Computed values

gamma-GaSe [R3m], +1.6% uniaxial strain along [11-20], other dimensions held by r2SCAN+D3(BJ) -> energy relative to the unstrained cell 1.984 meV/atom, uniaxial stress, positive in tension 1.589 GPa
ZnSnSb2 (zinc tin antimonide) [I-42d], (110) biaxial strain, ε = +1.5% by DFT (PBEsol) -> energy relative to the unstrained cell 3.907 meV/atom, mean in-plane stress, positive in tension 1.360 GPa
rhombohedral Bi2Te3 [R-3m], under uniaxial strain of -3.6% in the [1-100] direction, other dimensions fixed by GFN1-xTB (tight binding) -> energy relative to the unstrained cell 14.18 meV/atom, uniaxial stress, positive in tension -4.519 GPa
SnZnCu2S3Se [P1], ε_[010] = -1%, uniaxial by PET-OMAD-S+D3(BJ) (machine-learned potential) -> energy relative to the unstrained cell 0.261 meV/atom, uniaxial stress, positive in tension -0.416 GPa